First-principles data

## NiSi(010) surface step Si3H8(ad) → SiH3SiH2SiH2(ad) + H(ad) (Ni/Si-terminated, cell edges b < a < c)
harmonic transition-state theory on r²SCAN+rVV10//rev-vdW-DF2 results
remark: the same calculation in rev-vdW-DF2 missed its lab check on barriers; an adsorbate has partly split; the barrier may be too low, as DFT didn't follow the whole path
base-10 logarithm of the per-site reverse rate constant in s⁻¹ at 300 °C and unit coverages: 1.2

## perovskite BaTiO3 with 1 Na for Ba and 1 Nb for Ti in 8 formula units, one quasi-random cell, stress-free, space group R3m, pseudocubic axes a ≤ b ≤ c
PBEsol on r²SCAN+rVV10 geometries results
remark: not checked against measurements
mean Z*_aa(Ti): 6.25 e
average Born dynamical charge of Ti along b: 6.25 e
mean titanium Born dynamical charge along c: 6.25 e
mean Z*_aa(Nb): 7.97 e
average Born dynamical charge of Nb along b: 7.97 e
mean niobium Born dynamical charge along c: 7.97 e